| Crystal | Symmetry | Case | Functional | Remark | Result |
|---|---|---|---|---|---|
| T1-pentamolybdenum trisilicide | - | +1.5% uniaxial strain along [110] | PET-OMat-S (machine-learned potential) | - | strain energy 3.206 meV per atom; uniaxial normal stress (compression negative) 4.736 GPa |
| Zn3P2O8 | #2 | -1.5% uniaxial strain along [010] | MACE-MPA-0 (machine-learned potential) | - | strain energy 0.623 meV per atom; uniaxial normal stress (compression negative) -1.107 GPa |
| tetragonal strontium titanium oxide | #140 | +1.5% biaxial strain in the (110) plane | rigid-ion Morse (force field) | doubtful | strain energy 4.135 meV per atom; mean in-plane stress σ∥ (positive = tensile) 3.576 GPa |
| Co3Ni | R-3m | -3% biaxial strain in the (0001) plane | GGA-PBEsol | doubtful | strain energy 36.15 meV per atom |
| CoNi3 | #187 | +1.5% biaxial strain in the (0001) plane, other dimensions held | MEAM (force field) | - | strain energy 7.032 meV per atom; mean in-plane stress σ∥ (positive = tensile) 6.559 GPa |
| C14H14N4O6 | P-1 | +3% uniaxial strain along [100] | r2SCAN+D3(BJ) | - | strain energy 0.265 meV per atom; uniaxial normal stress (compression negative) 0.295 GPa |
| In4AlN4As | R3m | -1.2% uniaxial strain along [0001] | r²SCAN | doubtful | strain energy 1.650 meV per atom |
| MoWCo4Ni2 | #65 | +2.4% biaxial strain in the (010) plane | EAM (force field) | doubtful: it relaxed to a cell whose proportions differ from the given one's by over 8% | strain energy 4.610 meV per atom; mean in-plane stress σ∥ (positive = tensile) 2.005 GPa |
| Ti4SnS10 | #12 | +2.4% biaxial strain in the (001) plane | PET-MAD-S 1.6+D3(BJ) (machine-learned potential) | - | strain energy 6.566 meV per atom; mean in-plane stress σ∥ (positive = tensile) 2.011 GPa |
| Mg5ZnSe3Te3 | #156 | +1.5% biaxial strain in the (11-20) plane, other dimensions held | PET-MAD-S 1.6 (machine-learned potential) | - | strain energy 3.891 meV per atom; mean in-plane stress σ∥ (positive = tensile) 1.385 GPa |
| Mo15Co | #221 | +0.75% uniaxial strain along [111] | EAM (force field) | - | strain energy 0.756 meV per atom; uniaxial normal stress (compression negative) 2.068 GPa |
| Mg3Pd4Ga2 | #164 | +2.4% biaxial strain in the (0001) plane | HSE | doubtful | strain energy 11.72 meV per atom |
| Pb4Sn2S3Se3 | Cm | -1.5% biaxial strain in the (100) plane | PET-OMAD-S (machine-learned potential) | - | strain energy 1.987 meV per atom; mean in-plane stress σ∥ (positive = tensile) -0.787 GPa |
| tetragonal caesium lead bromide | - | +1.2% biaxial strain in the (001) plane | PET-MAD-S 1.6 (machine-learned potential) | - | strain energy 1.383 meV per atom; mean in-plane stress σ∥ (positive = tensile) 0.452 GPa |
| SnPb4S2Te3 | I4mm | +1.6% biaxial strain in the (001) plane, other dimensions held | r²SCAN | - | strain energy 5.773 meV per atom; mean in-plane stress σ∥ (positive = tensile) 1.772 GPa |
| scheelite-type LuVO4 | I41/a | +2.4% uniaxial strain along [100], other dimensions held | PET-OMat-S (machine-learned potential) | - | strain energy 5.255 meV per atom; uniaxial normal stress (compression negative) 5.950 GPa |